First-principles data

Calculations on beta-tin-type InSb (I-4m2) with PBEsol yield a density of states within about 0.2 eV of the Fermi energy of 0.406 states/eV per atom and a Fermi velocity averaged over the Fermi surface of 12.09 10⁵ m/s.